Simulation summary

With r2SCAN+U, we obtain for Li2CuNiF6 in P21/c a magnetic moment of 0.0 μ_B/atom.